* InCp adsorbed on α-cristobalite SiO2(101) with 4.9 single silanols per nm², coverage 0.61 per nm², intact: r2SCAN+rVV10 nearest nonbonded approach of adsorbate C to surface H 2.30 Å, largest Δd(In-C) on adsorption 0.062 Å